Calculated properties

r2SCAN+D3(BJ) gives KSc2NbO6 (C2/m) an average high-frequency dielectric constant of 4.271 and a static refractive index n(0) averaged over directions of 2.067.

r2SCAN+D3(BJ)-ATM predicts that MgSc2SiO6 (R3) has an average high-frequency dielectric constant of 3.871, a static refractive index n(0) averaged over directions of 1.968 and a linear birefringence (e-ray index minus o-ray index) of -0.056.

r²SCAN predicts that PbSe2O6 (P21/c) has an average high-frequency dielectric constant of 4.105 and a static refractive index n(0) averaged over directions of 2.026.

PBEsol gives CdZn4O5 (C2/m) (remark: doubtful) an average high-frequency dielectric constant of 5.859 and a static refractive index n(0) averaged over directions of 2.421.

r²SCAN predicts that Cs2Rb2AuI3 (Cmmm) has an average high-frequency dielectric constant of 2.827 and a static refractive index n(0) averaged over directions of 1.681.

r2SCAN+D3(BJ) predicts that Ca2SiS4 (Ama2) has an average high-frequency dielectric constant of 4.666 and a static refractive index n(0) averaged over directions of 2.160.

r2SCAN+D3(BJ)-ATM predicts that Mg2Zn3S2Te3 (Imm2) has an average high-frequency dielectric constant of 5.982 and a static refractive index n(0) averaged over directions of 2.446.

r²SCAN gives Ba6ZrSe8 (Fm-3m) an average high-frequency dielectric constant of 4.841, a static refractive index n(0) averaged over directions of 2.200 and a linear birefringence (e-ray index minus o-ray index) of 0.000.